Calculated properties

C49 HfSi$_{2}$ (space group Cmcm)
functional: Ziman's formula (on r2SCAN's electron-phonon coupling, with PBEsol's spin-orbit correction)
temperature coefficient of the phonon-limited resistivity at 300 K: 0.402 % per K